Simulation summary

1. amorphous Si$_{3}$N$_{4}$, surface groups: 4.3 NH$_{2}$/nm² + 4.3 NH/nm², reaction [C2F3O2]* + HfCl4 → Cl* + [C2F3O2]HfCl3 at a full inhibitor layer of CF3COOH (bound by CF3COOH + NH2* → C2O2F3* + NH3; 3.4 per nm²), 1.16 nm² cell, gas at 10 Pa: transition-state theory on ωB97M-V//r2SCAN+rVV10 (remark: not checked against measurements; its edge-sharing tetrahedra may be unusually reactive; one patch of a glass that a learned potential made; the slab has a lower form; with estimated vibrations) log10 of net reaction events per site per second at 150 °C, disregarding competing reactions -11.9, log10 of net reaction events per site per second at 250 °C, disregarding competing reactions -9.7, log10 of net reaction events per site per second at 350 °C, disregarding competing reactions -8.5